| formula | theory | remark | result |
|---|---|---|---|
| CH$_{3}$C(C)CH(ads) on Ru(10$\bar{1}$5) | RPBE//rev-vdW-DF2 | the same calculation in rev-vdW-DF2 missed its lab check | formation energy (against CH4(g) and H2(g)) 3.89 eV |
| CH3CNHCH2 adsorbed on Rh(111) | RPBE//rev-vdW-DF2 | the same calculation in rev-vdW-DF2 missed its lab check | formation energy (against CH4(g), NH3(g) and H2(g)) 3.88 eV |